Simulation summary

Q: What does revPBE give for L12 Cu3Au in Pm-3m?
A: The second-order elastic constant C33 is 162 GPa, the second-order elastic constant C44 is 61.1 GPa and the second-order elastic constant C66 is 61.1 GPa.
In experiments on it, the C44 is 66.3 GPa (fcc, single crystal, ordered).

Q: What does RPBE give for holmium orthoferrite perovskite (remark: in its own antiferromagnetic order; 4f moments left out)?
A: The magnetization M is 0.00 Bohr magnetons per atom.
Experiment gives it a saturation moment per atom of 0.0082 μB (orthoferrite, in a saturating field, weak ferromagnetic moment of canted antiferromagnet).

Q: What does B3LYP give for Ta2K3AsSe11 in Cc (remark: it relaxed far from the starting structure)?
A: The cell length a is 15.553 angstrom, the cell parameter along the b axis is 13.841 angstrom, the c is 10.370 angstrom and the angle β between lattice vectors a and c is 99.27 °.

Task: estimate the PBEsol result for EuKPSe4 in P2_1/m.
Answer: formation energy -0.97 eV atom⁻¹